DFT results

We ran transition-state theory on optB88-vdW//r2SCAN+rVV10 on the reaction MoCl5 → MoCl4* + Cl* at a full inhibitor layer of 1-hexene (bound by BuCHCH2 → C6H11* + ½ H2; 3.4 per nm²) on bare W(110) (1.48 nm² cell, gas at 10 Pa) (remark: not checked against measurements; from a constrained structure, not a true saddle; the adsorbed precursor is ionized, so this holds only at about one per cell; the inhibitors move aside, over an unknown barrier; the rate leaves out the wait in a deeper state, so may be far too fast; the top may be a constrained point on the way into the layer; with estimated vibrations) and found that its kB T² d ln k/dT for the reaction from the adsorbed state at 400 °C is 0.93 eV and its common logarithm of the forward reaction rate coefficient (per second, from the adsorbed state) at 400 °C is 5.2.
We ran transition-state theory on HSE06-D3(BJ)//r2SCAN+rVV10 on the reaction N-H* + Ru(EtCp)2 → N-Ru(EtCp)* + EtCpH (Ru(EtCp)2 = bis(ethylcyclopentadienyl)ruthenium) at a full inhibitor layer of butanoic acid (bound by nPrCOOH + NH2* → C4H7O2* + NH3; 4.3 per nm²) on amorphous Si3N4 with 4.3 NH2 and 4.3 NH per 100 Å² of surface (1.16 nm² periodic slab, gas held at 10 Pa) (remark: not checked against measurements; from a constrained structure, not a true saddle; its edge-sharing tetrahedra may be unusually reactive; one patch of a glass that a learned potential made; the slab has a lower form; with estimated vibrations) and found that its kB T² d ln k/dT for the reaction from the adsorbed state at 250 °C is 6.42 eV, its common logarithm of the forward reaction rate coefficient (per second, from the adsorbed state) at 250 °C is -48.9 and its log10 of the fraction of impinging molecules that react at 250 °C is -60.4.
When the reaction [C6H6N]* + CoCp2 → C5H5* + [C6H6N]Co(C5H5) (CoCp2 = bis(cyclopentadienyl)cobalt) at a full inhibitor layer of aniline (bound by aniline → C6H6N* + ½ H2; 5.4 per nm²) on Cu (111), bare (1.48 nm² periodic slab, gas held at 10 Pa) is calculated with transition-state theory on optB88-vdW//r2SCAN+rVV10 (remark: not checked against measurements; a surface atom is drawn up, over an unknown barrier; an inhibitor lifts off the surface, over an unknown barrier; from a constrained structure, not a true saddle; with estimated vibrations), the kB T² d ln k/dT for the reaction from the adsorbed state at 250 °C is 2.98 eV, the common logarithm of the forward reaction rate coefficient (per second, from the adsorbed state) at 250 °C is -17.5 and the log10 of the fraction of impinging molecules that react at 250 °C is -27.6.
We ran transition-state theory on r2SCAN+rVV10 on the reaction O-H* + HfCp(NMe2)3 → O-Hf(C5H5)(NMe2)2* + HNMe2 (HfCp(NMe2)3 = (cyclopentadienyl)tris(dimethylamido)hafnium) at a full inhibitor layer of bis(dimethylamino)dimethylsilane (bound by SiMe2(NMe2)2 + H* → SiC4H12N* + C2H7N; 2.1 per nm²) on amorphous SiO2 surface with an OH density of 4.1 nm⁻² (1.45 nm² periodic slab, gas held at 10 Pa) (remark: not checked against measurements; an unconfirmed saddle; one patch of a glass that a learned potential made; the slab has a lower form; with estimated vibrations) and found that its kB T² d ln k/dT for the reaction from the adsorbed state at 250 °C is 0.65 eV, its log10 of the attempt frequency for reaction from the adsorbed state in s⁻¹ at 250 °C is 9.8, its common logarithm of the forward reaction rate coefficient (per second, from the adsorbed state) at 250 °C is 3.6 and its log10 of the fraction of impinging molecules that react at 250 °C is -9.0.
When the reaction [C8H17S]* + MoCl5 → Cl* + [C8H17S]MoCl4 at a full inhibitor layer of 1-octanethiol (bound by OctSH + OH* → C8H17S* + H2O; 4.5 per nm²), less one molecule per cell, on amorphous Al2O3 surface with an OH density of 7.2 nm⁻² (1.11 nm² periodic slab, gas held at 10 Pa) is calculated with transition-state theory on r2SCAN+rVV10 (remark: not checked against measurements; from a constrained structure, not a true saddle; one patch of a glass that a learned potential made; the slab has a lower form; the true top may be higher; with estimated vibrations), the kB T² d ln k/dT for the reaction from the adsorbed state at 400 °C is 0.73 eV, the log10 of the attempt frequency for reaction from the adsorbed state in s⁻¹ at 400 °C is 13.2, the common logarithm of the forward reaction rate coefficient (per second, from the adsorbed state) at 400 °C is 7.8 and the log10 of the fraction of impinging molecules that react at 400 °C is -2.0.
When the reaction [C5H7O2]* + Hf(OtBu)4 → OtBu* + [C5H7O2]Hf(OtBu)3* (Hf(OtBu)4 = tetrakis(tert-butoxo)hafnium) at a full inhibitor layer of acetylacetone (enol) (bound by Hacac + OH* → C5H7O2* + H2O; 3.3 per nm²) on amorphous HfO2 surface with an OH density of 6.7 nm⁻² (1.19 nm² periodic slab, gas held at 10 Pa) is calculated with transition-state theory on ωB97M-V//r2SCAN+rVV10 (remark: not checked against measurements; a higher saddle may lie on the way; an unconfirmed saddle; crowded by its periodic images; one patch of a glass that a learned potential made; with estimated vibrations), the kB T² d ln k/dT for the reaction from the adsorbed state at 250 °C is 3.22 eV and the common logarithm of the forward reaction rate coefficient (per second, from the adsorbed state) at 250 °C is -22.3.
We ran transition-state theory on optB88-vdW//r2SCAN+rVV10 on the reaction [CH3S]* + Ru(tmm)(CO)3 → [CH3S]Ru(tmm)(CO)2* + CO (Ru(tmm)(CO)3 = tricarbonyl(trimethylenemethane)ruthenium) at a full inhibitor layer of methanethiol (bound by MeSH → CH3S* + ½ H2; 6.3 per nm²) on Ru (0001), bare (1.57 nm² periodic slab, gas held at 10 Pa) (remark: not checked against measurements; an unconfirmed saddle; with estimated vibrations) and found that its kB T² d ln k/dT for the reaction from the adsorbed state at 250 °C is 1.77 eV, its common logarithm of the forward reaction rate coefficient (per second, from the adsorbed state) at 250 °C is -4.6, its base-10 logarithm of the reverse rate coefficient in s⁻¹ at 250 °C is 11.4 and its log10 of the fraction of impinging molecules that react at 250 °C is -19.4.